Formula, Case, Method, Remark, Result
amorphous SiO₂ with 4.1 OH/nm², "reaction [C2H3O2]* + Mo(PhEt)2 → [C2H3O2]Mo(PhEt)* + PhEt (Mo(PhEt)2 = bis(ethylbenzene)molybdenum) at a full inhibitor layer of acetic acid (bound by AcOH + OH* → C2H3O2* + H2O; 3.4 per nm²), 1.45 nm² cell", r²SCAN+rVV10, not checked against measurements; one patch of a glass that a learned potential made; the slab has a lower form, reaction energy (from the separated reactants to the adsorbed products) 0.50 eV
reaction Ni(Me-amd)* + H* → Ni* + HMe-amd* on Ni(111), "HMe-amd: N,N'-dimethylacetamidine, Me-amd: N,N'-dimethylacetamidinate", RPBE//rev-vdW-DF2, this method puts whole depositions too far uphill, reaction energy (each species adsorbed separately) 0.65 eV
otherwise H-covered Si(110), "reaction SiCl2(g) → SiCl2* (addition to dangling bonds; the Si atom bridges the two sites) at two bonded surface atoms (bare Si and bare Si), 1.25 nm² cell", HSE06-D3(BJ)//r²SCAN+rVV10, not checked against measurements, reaction energy (from the separated reactants to the product) -2.44 eV
"dissociation step NH(a) → H(a) + N(a) on Ni₂Si(100) (δ phase, Ni termination, b < a < c)", -, optB88-vdW//rev-vdW-DF2, not checked against measurements, reaction energy (each species adsorbed separately) 0.64 eV
the reaction Zn(Me-amd)(C2H5)* → Zn(Me-amd)* + C2H5* on Ir(111), "Me-amd: N,N'-dimethylacetamidinate", rev-vdW-DF2, this method puts whole depositions too far uphill, reaction energy (each species adsorbed separately) -0.44 eV
acac(ads) + N₂H₄(ads) → Hacac(ads) + NH₂NH(ads) on Ru(101̄5), "Hacac: acetylacetone (enol), acac: acetylacetonate", r²SCAN+rVV10//rev-vdW-DF2, not checked against measurements, reaction energy (each species adsorbed separately) 0.04 eV
amorphous Si4O5N2, "reaction Si-N + HF → Si-F + H-N of one molecule with one Si-N bond, mean over 3 typical bonds", PBE0-D3(BJ) on r²SCAN+rVV10 geometries, the same calculation in r2SCAN+rVV10 missed its lab check on reaction energies; a learned potential made the glass; at some sites the attacked bond doesn't fully break, "reaction energy (from the free gas and the empty glass, negative if favourable) 0.21 eV"
reaction Al(Me-amd)* → Al* + Me-amd* on Al-terminated θ-CuAl2(001) precovered with 8.2 N per nm², "1.46 nm² cell, Me-amd: N,N'-dimethylacetamidinate", r²SCAN+rVV10//rev-vdW-DF2, "this method puts whole depositions too far uphill; the surface itself rearranges; the layer rearranges into a higher form than its reference, and a lower one may exist; an adsorbed atom has sunk below the surface; the search may have missed a lower arrangement of the layer; may include a further rebuilding of the surface", reaction energy (each species adsorbed separately) -0.41 eV